DFT results

Compound & Space group & System & Method & Remark & Result \\
\hline
Mo2ZrN3 & P6_322, no. 182 & - & RPBE & - & N(E) within ~0.4 eV of EF 0.405 states/eV per atom \\
MoWTe4 & - & atomically thin sheet & PET-OMat-S+D3(BJ) (machine-learned potential) & - & average two-dimensional elastic modulus E2D 79.29 N/m \\
NbZrCl6 & Fm-3m, no. 225 & - & DFT-PBEsol & - & formation energy per atom -1.39 eV atom⁻¹ \\
HgCdSTe & R3m & - & DFT-PBEsol & - & formation energy per atom -0.30 eV atom⁻¹ \\
InSc7N8 & R-3m, no. 166 & - & revPBE & doubtful: the gap is so narrow that the bands may be inverted & hole effective mass (harmonic mean over directions) 0.399 m_e \\
CuCoMg4 & P6_222, no. 180 & - & DFT-PBE & - & maximum local spin moment 0.640 μ_B \\
MnZr2Au2F14 & C2/m, no. 12 & - & PBE+U & - & lattice parameter a 9.251 Å; unit cell dimension b 6.714 Å; cell length c 9.756 Å; β (conventional cell) 90.30 deg \\
VTi2HfO8 & Pmmm, no. 47 & - & DFT-HSE06 & - & magnetic moment per atom 0.08 μB per atom \\